trigonal BaSn2(10-11) surface [P-3m1] by r²SCAN+rVV10 => specific surface energy 0.67 J/m^2
Ti2GaGe3 [Amm2], (113) surface by DFT (r2SCAN) => specific surface energy 1.34 J/m^2
hexagonal BaAg3Te3(21-31) surface [P6_3/m] by DFT (r2SCAN) => specific surface energy 0.30 J/m^2
monoclinic Al3BN4(010) surface [Cm] by band alignment in G0W0 (on r²SCAN's bands) (remark: the crystal distorts in a learned potential) => G0W0 ionization potential of the most stable surface 6.99 eV, depth of the G0W0 quasiparticle conduction band edge below the vacuum level 1.01 eV